Simulation summary

r2SCAN meta-GGA run on CaLaPd10 (Pmmm) finished: resistivity times mean free path along worst axis = 16.8 ×10⁻¹⁶ Ω m²
r2SCAN meta-GGA run on Pd3NiZrHf2As4 (No. 6) finished: resistivity times mean free path along worst axis = 204 ×10⁻¹⁶ Ω m²
r2SCAN meta-GGA run on NiNbP8 (No. 163) finished: resistivity times mean free path along worst axis = 33.6 ×10⁻¹⁶ Ω m², spin polarisation of current = -35 %
r2SCAN meta-GGA run on ScMgB4 (Immm) finished: resistivity times mean free path along worst axis = 37.3 ×10⁻¹⁶ Ω m²
r2SCAN meta-GGA run on CoAs (cobalt monoarsenide) (No. 62) finished: resistivity times mean free path along worst axis = 21.1 ×10⁻¹⁶ Ω m², spin polarisation of current = 37 %
r2SCAN meta-GGA run on Ga4Pd4La3 (No. 71) finished: resistivity times mean free path along worst axis = 35.9 ×10⁻¹⁶ Ω m²
r2SCAN meta-GGA run on ZrSc2YN4 (No. 160) finished: resistivity times mean free path along worst axis = 40.2 ×10⁻¹⁶ Ω m²
r2SCAN meta-GGA run on TiY5As6 (No. 12) finished: resistivity times mean free path along worst axis = 39.1 ×10⁻¹⁶ Ω m²
r2SCAN meta-GGA run on Al9Ni3La (No. 155) finished: resistivity times mean free path along worst axis = 32.7 ×10⁻¹⁶ Ω m²
r2SCAN meta-GGA run on Au9Pd2Sr3 (No. 71) finished: resistivity times mean free path along worst axis = 34.2 ×10⁻¹⁶ Ω m²
r2SCAN meta-GGA run on AlMnVC (No. 164) finished: resistivity times mean free path along worst axis = 35.8 ×10⁻¹⁶ Ω m², spin polarisation of current = -21 %
r2SCAN meta-GGA run on Mo2IrB2 (Pnnm) finished: resistivity times mean free path along worst axis = 18.9 ×10⁻¹⁶ Ω m²
r2SCAN meta-GGA run on Cu2LaCaSi2 (No. 164) finished: resistivity times mean free path along worst axis = 153 ×10⁻¹⁶ Ω m²
r2SCAN meta-GGA run on Ga4Cu2PdY (No. 166) finished: resistivity times mean free path along worst axis = 26.3 ×10⁻¹⁶ Ω m²
r2SCAN+rVV10 run on BaPdSb3 (Cmcm) finished: resistivity times mean free path along worst axis = 97.8 ×10⁻¹⁶ Ω m²
r2SCAN meta-GGA run on YNbSn (P4/nmm) finished: resistivity times mean free path along worst axis = 46.7 ×10⁻¹⁶ Ω m², spin polarisation of current = 28 %
r2SCAN meta-GGA run on Pd15Fe4Te (No. 123) finished: resistivity times mean free path along worst axis = 31.5 ×10⁻¹⁶ Ω m², spin polarisation of current = 52 %
r2SCAN meta-GGA run on Hf3Co8In (P3m1) finished: resistivity times mean free path along worst axis = 17.8 ×10⁻¹⁶ Ω m², spin polarisation of current = 16 %
r2SCAN meta-GGA run on Ni3Cu (P4/mmm) finished: resistivity times mean free path along worst axis = 13.3 ×10⁻¹⁶ Ω m²
r2SCAN meta-GGA run on Sr3Ba2Ge3Si4 (No. 189) finished: resistivity times mean free path along worst axis = 283 ×10⁻¹⁶ Ω m²
r2SCAN meta-GGA run on MgY3N (No. 47) finished: resistivity times mean free path along worst axis = 72.6 ×10⁻¹⁶ Ω m²
r2SCAN meta-GGA run on AlFe2CrC (No. 123) finished: resistivity times mean free path along worst axis = 20.5 ×10⁻¹⁶ Ω m², spin polarisation of current = -16 %
r2SCAN meta-GGA run on Pt7RhLa2P (No. 38) finished: resistivity times mean free path along worst axis = 31.5 ×10⁻¹⁶ Ω m²
r2SCAN meta-GGA run on Al2Ga5Zn4 (No. 12) finished: resistivity times mean free path along worst axis = 12.5 ×10⁻¹⁶ Ω m²